Calculated properties

With DFT-HSE06, we obtain for NiMgCaH4 (No. 198) a theoretical smallest direct band-gap energy Eg,dir of 2.99 eV and a theoretical energy gap including spin-orbit interaction of 2.85 eV.
With r²SCAN+rVV10, we obtain for C14H10BrMnN2O3S (No. 2) an electron effective mass at 26° from [10−1] of 2.2 m0, an electron effective mass at 13° from [1−11] of 14 m0 and an effective electron mass at 20° to the b* axis of 18 m0.